Simulation summary

Formula, System, Method, Remark, Electronic energy of the third intermediate relative to the separated reactants (adduct) [kJ/mol], Electronic energy of the fourth transition state relative to the separated reactants (Si-O breaks) [kJ/mol], Electronic energy of the product complex relative to the separated reactants [kJ/mol]
aqueous-phase hydrolysis of the Si-O linkage by water in the Si(OH)2F-OSi(OH)3 cluster representing SiO2, "4 additional explicit water molecules, pure water, associative mechanism", ωB97M-V/SMD//B3LYP-D4, this method missed its lab check, -34.9, -27.0, -56.3